YAgSe2 in P-3m1, trigonal, (11-20) surface plane, 4.0 Å thin film; optB88-vdW; E_vac − E_VBM: 5.57 eV
Rb4HfTe4 in I-42m, tetragonal, (110) surface plane, 20.9 Å thin film; r²SCAN; E_vac − E_VBM: 4.32 eV
InAlS3 in Cmc21, orthorhombic, 2D form, 3 layers thick; HISS; E_vac − E_VBM: 7.97 eV
Rb2MgCl2I2 in I4/mmm, tetragonal, (100) surface plane, 10.2 Å thin film; r²SCAN; E_vac − E_VBM: 5.66 eV
Sr2SbSnP in P21/m, monoclinic, (010) surface plane, 13.2 Å thin film; r²SCAN+SOC; E_vac − E_VBM: 3.88 eV
vacancy-ordered double perovskite Cs2ZrCl6, (110) surface plane, 14.6 Å thin film; GGA-PBEsol; E_vac − E_VBM: 7.21 eV
InAlO3 in R3c, rhombohedral, (11-20) surface plane, 10.3 Å thin film; PBEsol+D3(BJ); E_vac − E_VBM: 6.65 eV
Pt3TeS5 in Cm, monoclinic, 2D form, 2 layers thick; r²SCAN+rVV10 (remark: doubtful); E_vac − E_VBM: 4.93 eV
Zr3S2Se4, sheet; GGA-PBEsol; E_vac − E_VBM: 5.67 eV
ordered Sr0.5Ca0.5TiO3 in I-42m, tetragonal, (100) surface plane, 10.8 Å thin film; r²SCAN; E_vac − E_VBM: 6.52 eV
Cs2Li3Br5 in C2/m, (010) surface, 6.5 Å film; HISS+SOC; E_vac − E_VBM: 6.78 eV
ordered GaSe0.75S0.25 in C2/m, monoclinic, 2D form, 3 layers thick; r²SCAN+rVV10 (remark: doubtful); E_vac − E_VBM: 5.63 eV